DFT results

r²SCAN predicts that PdRhO4 in P2/m has a D_calc of 7.26 g/cm³, a decomposition energy ΔE_d (compound minus competing phases) of 13 meV atom⁻¹, a cohesion energy of 4.17 eV atom⁻¹ and a DOS at E_F of 0.26 per eV per atom. PBE gives YF in P-3m1, trigonal a highest magnetic moment on any atom of 0.18 μ_B, a volume magnetization μ_0M of 0.00 T, a Fermi-level spin polarization magnitude of 0.0 % and a ferromagnetic stabilization energy relative to the lowest competing magnetic order of -4 meV per magnetic atom. r2SCAN+U predicts that Cs3NiAlO5 in Cmcm, orthorhombic has a highest magnetic moment on any atom of 1.93 μ_B, a volume magnetization μ_0M of 0.00 T and a ferromagnetic stabilization energy relative to the lowest competing magnetic order of -6 meV per magnetic atom. HSE06 gives NaIO3 in R3m, rhombohedral a calculated smallest valence-to-conduction band separation at the same k-point of 3.17 eV. r2SCAN+rVV10 predicts that BeSiTe3 in Pcca has a D_calc of 4.64 g/cm³ and a cohesion energy of 3.43 eV atom⁻¹. r²SCAN gives MnFe2SiN4 in C2, monoclinic a D_calc of 4.84 g/cm³, a decomposition energy ΔE_d (compound minus competing phases) of 16 meV atom⁻¹ and a cohesion energy of 5.12 eV atom⁻¹. r2SCAN+rVV10 predicts that trigonal GeSb4Te7 has a magnetic moment per atom of 0.0 μ_B/atom. PBE gives Y2CoAl6 in Fm-3m, cubic a magnetic moment per atom of 0.0 μ_B/atom. r2SCAN+U predicts that Tl2MnF6 in P4/nmm, tetragonal has a formation enthalpy of -2.3 eV atom⁻¹. r²SCAN predicts that K2NbCl6 in P21/c, monoclinic has a calculated band gap of 0.5 eV. r²SCAN predicts that Rb7Pd4O8 in C2/m, monoclinic has a magnetic moment per atom of 0.0 μ_B/atom. r2SCAN0 gives nitratine (NaNO3) in R-3c a magnetic moment per atom of 0.0 μ_B/atom. r²SCAN gives Mn2OsSi in F-43m, cubic a magnetic moment per atom of 0.5 μ_B/atom. PBE gives Tl2TeBr6 in Fm-3m, cubic a magnetic moment per atom of 0.0 μ_B/atom. HSE06 gives CsClO4 in R3m, rhombohedral a calculated band gap of 7.3 eV. PBE gives RbTlSe2 in I-42d a magnetic moment per atom of 0.0 μ_B/atom.